DFT results

According to r²SCAN+rVV10, CuMg₂InTe₄ [#82] has a magnetization M of 0.00 Bohr magnetons per atom. At the r²SCAN+rVV10 level, KZn₄Ga [#187] shows an E_form of 0.02 eV atom⁻¹.